PBEsol predicts that the (0 1 0) surface plane of sinoite (disilicon dinitride oxide) (8.3 Å film) has a mean distance to the nearest neighbour of 1.649 Å, a distance between the film's outermost nuclei of 6.964 Å and a shortest distance between two atoms of 1.610 Å.

HSE06@PBE predicts that Va_N⁰ in silver nitrate (AgNO3) (No. 161) (40-atom cell) (remark: doubtful) has a net spin moment of the cell of 1 μB.

PBE gives Ge2Si (No. 156) a computed widest gap near the Fermi level of 0.481 eV and a computed gap between filled and empty levels of 0.481 eV.

PBE gives Va_Mg⁰ (10-fold site) in Mg3Sr3N4 (No. 10) (30-atom cell) (remark: doubtful) a density of states within about 0.4 eV of the Fermi level of 0.343 states/eV per atom.

PBEsol gives SnSiO4 (No. 20) a mean electron mass of 0.54 m_e.

PBEsol+D3 gives the (11-20) surface plane of Sn2CuAu (No. 164) (8.5 Å film) a work function of 4.42 eV.

PBEsol predicts that Ta substituting for Hf in Hf2GeSiTe2 (P-4m2) (1 in 8) has a lattice constant a of 3.661 Å, a lattice constant c of 9.545 Å, a mean distance from the doped site to its 8 nearest neighbours of 2.791 Å and a change in volume per atom of 1.875 %.

r²SCAN predicts that the (11-20) surface plane of GeSi3C3Sn (No. 160) (6.7 Å film) (remark: doubtful: it includes the strain energy of another functional's geometry) has a surface energy of 1.09 J/m2.